Computed values

* luzonite Ga3AlAs4 (P-43m, no. 215), beryllium-for-aluminum substitution, alloy with an ordered atomic arrangement: DD-RSH-CAM + a hydrogenic model with r2SCAN's band mass (remark: this method missed its lab check) transition level ε(0/-1) measured from the VBM 0.04 eV, transition level ε(0/-1) measured down from the CBM 1.85 eV
* near-interface V_O plus F for Al2O3 on As-terminated GaAs(001), depth 1.8 Å into a-Al2O3 above interface 1, the upper GaAs(001) face with As termination: HSE06 (remark: one site in one model; includes a wider rearrangement of the stack; its depth differs with its charge; not checked against measurements) binding energy of F relative to an interstitial F 5.4 Å into the amorphous Al2O3, EF at the GaAs midgap (positive = bound) 0.62 eV, binding energy of F relative to an interstitial F 5.4 Å into the amorphous Al2O3, EF at the conduction-band minimum of GaAs (positive = bound) 0.62 eV
* CH3(ad) → CH2(ad) + H(ad) on RhAl(110) (Al/Rh-terminated) with CH3 precoverage 7.9 nm⁻², surface cell area 1.01 nm²: r2SCAN+rVV10//rev-vdW-DF2 (remark: not checked against measurements) reaction energy for separately adsorbed reactants and products 0.08 eV
* an extra Ag atom in amorphous W50Si20N30, relaxed from the largest voids, mean over sites: PBEsol on r2SCAN geometries (remark: the same calculation in r2SCAN missed its lab check; a learned potential made the glass; the glass settled further at some sites; other atoms move most in some hops; some hops don't start from their lowest state; single hops understate the barrier to diffusion) single-hop diffusion barrier, easiest hop 1.82 eV, transition-state solution energy for the easiest hop, relative to bulk silver 3.17 eV
* Ni2Al3 (P-3m1, no. 164), interstitial sulfur atom, most stable site, S replaces Ni and kicks it off its lattice site, S bonded to 7 Al, displaced Ni off-lattice, S referenced to S2 gas: PBEsol on rescaled r2SCAN geometries (remark: not checked against measurements; the lowest interstitial has a host atom off its site, which may take a high barrier to reach; in the undisturbed crystal it would dissolve less, bind to vacancies more strongly and perhaps move faster) energy of solution ΔE_sol (ZPE not included) 0.28 eV, ΔE_sol (with r2SCAN ZPE correction) 0.31 eV
* pristine Rh(111), band of the C-H stretch of CH3 bonded to N (the higher in wavenumber of 2 such; 2 modes per cell) at the reacting site after the step SiMe3(NMe2) → SiMe3* + NMe2*, cell area 1.0 nm²: rev-vdW-DF2 (remark: not checked against measurements; the product may have lower forms) surface-normal component of the infrared intensity per cell 26 km/mol
* a-InGaZnO (In:Ga:Zn = 1:4:1), O atom (bonded to 1 In and 2 Ga; to 1 In and 3 Ga without the defect; 2.12 Å from the defect) at an O vacancy holding one H (charge +1; as H on metal; the missing O was bonded to 1 In, 1 Ga and 2 Zn; nearest metals Zn at 1.9 Å, Zn at 1.9 Å, In at 2.2 Å, Ga at 2.5 Å and Ga at 3.6 Å): r2SCAN (remark: such values missed their lab check; a learned potential made the glass) ¹⁷O quadrupole coupling C_Q (eQV_zz/h) 5.36 MHz, EFG tensor asymmetry 0.71
* bare Cu(100) surface, Cl atom (in Cl3Si; bonded to Si) of reacted SiCl4 (split into Cl3Si (on Cu) and Cl (on Cu)), adsorbate coverage of 0.99 per nm²: r2SCAN ΔSCF on r2SCAN+rVV10 geometries (remark: its lab check passed, but had no case like this; other products may be lower) BE(Cl 2p3/2) relative to the Fermi edge with single-line experimental calibration 199.28 eV
* bilayer of H-WSTe (Te-W-S from the bottom) on H-WSTe (S-W-Te from the bottom) in AbA BcB stacking, stacking sequence read from the bottom up, capital letters denote anions: rev-vdW-DF2 (remark: not checked against measurements) absolute VBM position (referenced to the vacuum above) -5.937 eV, CBM vs. vacuum (top surface) -4.853 eV
* a-HfO2 functionalized with OH at 6.7 groups/nm², surface O atom (bonded to 2 Hf, and to Zn of the adsorbate; 1.0 Å below the adsorbate-free surface's top heavy atom) beside the adsorbed product of the step O-H* + ZnEt2 → O-ZnEt* + C2H6, adsorbate coverage of 0.84 per nm²: r2SCAN on r2SCAN+rVV10 geometries (remark: one small patch, and a learned potential made the glass; the product may have lower forms) ground-state Bader charge of O -1.30 e, QTAIM charge of O in the presence of the core hole, including the hole's charge -0.78 e
* 4H-SiC(000-1) with a monolayer of H (one on each outermost C atom), etch step (*Si)2CH2 + H(g) → (*Si)CH3 + *Si• (H• breaking the C-Si back bond, from the C side; once the site has reacted with 1 H2), 0.98 nm² surface cell: r2SCAN+rVV10 (remark: on the hexagonally stacked one of this polytype's two terraces) ZPE(TS) − ZPE(adsorbed reactant) 0.04 eV, zero-point vibrational energy (ZPVE) contribution to the transition state energy relative to isolated reactants 0.06 eV, zero-point energy correction to the adsorption energy prior to reaction 0.02 eV, ZPE correction to the reaction energy (separated reactants → product) 0.24 eV
* aqueous cleavage of the Ti-N bond of Ti(NH2)3-NHTi(NH2)3 (a cluster model of a nitrogen-rich nitride of Ti) by HF2⁻, with 3 extra explicit water molecules and 1 M etchant, route where the new group first attaches to the metal: r2SCAN-D4/SMD//B3LYP-D4 (remark: this method missed its lab check; rough, as its top isn't a saddle; the metal has fewer neighbors than in many solids, so may react far more easily than its film; the metal may hold too few waters; ωB97M-V's barriers on metals are below measured ones; forms with a further bridge, which can be much lower, were left out) largest free energy barrier at 25 °C measured from the reactants or any preceding on- or off-pathway minimum 38.5 kJ/mol, per-bond log10 TST rate (rate in s⁻¹) for 1 M etchant at T = 25 °C 6.1
* HfAl2O5 in non-crystalline form, one H2 molecule, at one cell's bottleneck, in a ring of 3 Al, 2 Hf and 5 O atoms, centred 1.59 Å from the nearest atom of the undisturbed glass, closest contact H to O 1.93 Å: r2SCAN on r2SCAN+rVV10 geometries (remark: not checked against measurements; a learned potential made the glass; bonds of the glass change; for the intact gas, which may also react with the glass) percolation barrier for permeation through the glass, measured from the free gas 2.01 eV, bottleneck energy of the easiest diffusion path through the glass, relative to the most stable site 1.55 eV
* Si (Fd-3m, no. 227), Au interstitial at the 30° Shockley partial dislocation, Burgers vector 1/6⟨112⟩, line along ⟨110⟩, glide plane (111), core structure: glide set, with its core atoms paired along the line, one defect per 15.4 Å of line: r2SCAN nearest-neighbor distance of Au at the dislocation core, charge state +1 2.52 angstrom, Löwdin charge on Au at the dislocation core in charge state +1 0.56 e, separation between the most favourable binding site and the centre of the dislocation core in charge state +1 0.5 angstrom, ΔV/V (Voronoi) of its most favorable site in the clean core (q = +1) 3.7 %
* O penetration TS at Mo3Si(110) (Si-terminated), 10.3 O/nm² (7/cell), weakest-bound adatom, surface ↔ subsurface (≤ 2.15 Å deep), most stable site of each, rest on the surface: rev-vdW-DF2 maximum displacement d_max of any host atom in response to all O in the supercell 0.72 angstrom, energy needed to deform the host lattice to accommodate all O atoms in the cell 3.17 eV
* Si3H8* + Br* → SiH3SiH2SiH2* + HBr* on Si-terminated tetragonal MoSi2(112) at a precoverage of 6.5 Br/nm², surface cell area 1.24 nm²: RPBE//rev-vdW-DF2 (remark: the surface itself rearranges; the layer has a lower arrangement that the search missed; the barrier may be too high, as the path starts above the reactants' lowest state; the layer rearranges into a higher form than its reference, and a lower one may exist) reaction barrier referenced to the separately adsorbed reactants 3.01 eV